wurtzite CdSe (P6_3mc, #186), Ga_Cd, each chemical potential set to the energy per atom of the pure element | r²SCAN+rVV10 with HSE06 band edges (remark: not checked against measurements) | midgap formation energy -0.19 eV | stable charge state q at midgap EF 1 e
GaN (P6_3mc, #186), Si_Ga at an (a+c)-type threading mixed dislocation, Burgers vector b = 1/3⟨11-23⟩, ξ ∥ [0001], glide plane (1-100), most stable core structure found, defect spacing of 10.4 Å along the dislocation line | r2SCAN | shortest interatomic distance from Si in the bulk crystal (charge state +1) 1.78 angstrom | Lowdin charge of Si, bulk defect in charge state +1 1.46 e
bilayer of MoSSe (S-Mo-Se from the bottom) in AbA AbA stacking, site order: bottom to top, uppercase = anion | LDA (remark: not checked against measurements) | energy relative to AbA BcB stacking 77.64 meV per unit cell | spacing of the atomic planes bounding the van der Waals gap 3.714 angstrom | dipole potential step (upper vacuum relative to lower vacuum) 1368.0 mV
InGaZnO4 in a low-density amorphous state at 5.53 g/cm³, In atom (bonded to 5 O; 3.31 Å from the defect) at an O vacancy (charge +2; the missing O was bonded to 1 In and 2 Ga; nearest metals In at 2.1 Å, Ga at 2.6 Å, Ga at 2.6 Å, In at 3.3 Å and Zn at 3.4 Å) | HSE06 on r²SCAN geometries (remark: such values missed their lab check, which had only other elements; a learned potential made the glass) | C_Q(¹¹⁵In) 347 MHz
In on Se's site in free-standing monolayer InSe | dielectric-dependent range-separated hybrid r²SCAN (remark: the defect holds the carrier little better than the perfect sheet does; the same atoms are lower as another defect; a charge is only barely stable; such values missed their lab check) | E(+1/+2) - E_VBM 0.26 eV | E_CBM - E(+1/+2) 2.92 eV | (+2/+1) charge transition level relative to the vacuum level -6.69 eV
the reaction cyclo[C(CH2CH3)CH2CH2CH2CH2]* → cyclo[C(CH2CH3)CH2CH2CH2CH]* + H* on Ir(111) | r²SCAN+rVV10//rev-vdW-DF2 (remark: not checked against measurements) | reaction energy at infinite separation of the adsorbed species -0.59 eV
second transition state in the aqueous cleavage of the Si-O bond of Si(CH=CH2)(OH)2-OSiH3 (a cluster model of a low-k film or a silane's monolayer) by HF, 3 further explicit waters, etchant at 1 mol/L, associative path; at this point: H transfer | ωB97M-V/SMD//B3LYP-D4 | Si(central)–O(leaving) Wiberg index 0.41 | partial charge on the central Si from IAO population analysis 1.81 e | IAO partial charge of the leaving oxygen atom -0.91 e
gaseous Ti(C5Me5)(OMe), name: methoxo(pentamethylcyclopentadienyl)titanium | ωB97M-V//ωB97X-D3(BJ) | energy of the relaxed cation relative to the cation at the neutral geometry -0.11 eV
alpha-quartz SiO2 (P3221), F on O's site next to interstitial H, charge 0, C1 symmetry | HSE06 at r²SCAN's lattice | d(H–Si) at the defect 1.440 angstrom | d(F–Si) at the defect 1.578 angstrom
amorphous HfO2 surface with an OH density of 6.7 nm⁻², reaction MoF6 → MoF5* + F* (with one of the surface's O pulled off it and onto the Mo in the product's settled form), A = 1.19 nm², P = 10 Pa | transition-state theory on rev-vdW-DF2//r²SCAN+rVV10 (remark: this method missed its lab check on sticking probabilities; a higher saddle may lie on the way; includes a rearrangement of the surface; one patch of a glass that a learned potential made; other bonds change too) | Arrhenius activation energy for reaction from the adsorbed state (250 °C) 0.45 eV | log10[k(250 °C)/s⁻¹] for the adsorbed precursor state reacting 8.0
wurtzite AlN with Be on 16.7% of the cation sites and Hf on 16.7% of the cation sites, stress-free, one quasi-random Al32Be8Hf8N48 cell | PBEsol | ε⊥(0) relative to c at fixed strain 10.57 | c-axis static dielectric constant, strain-clamped 16.04
amorphous In-Ga-Zn oxide (In:Ga:Zn = 4:1:1), O atom (bonded to 2 In and 1 Ga; 2.76 Å from the defect) at an O vacancy holding two H (charge 0; as two H on metals; the missing O was bonded to 3 In and 1 Ga; nearest metals In at 2.2 Å, In at 2.2 Å, In at 2.2 Å, Ga at 2.3 Å and In at 3.1 Å) | r2SCAN (remark: not checked against measurements; a learned potential made the glass; with the core hole its sign may differ) | initial-state O 1s core-level shift (CLS) from the mean O binding energy in the defect-free film 0.49 eV | initial-state chemical shift of the O 1s XPS binding energy from the same atom's defect-free value 0.32 eV